First-principles data

With rev-vdW-DF2, we obtain for CH2 on the bare molybdenum (110) surface (coverage 0.89 per nm², intact) a shortest adsorbate–surface C–Mo distance of 2.19 angstrom.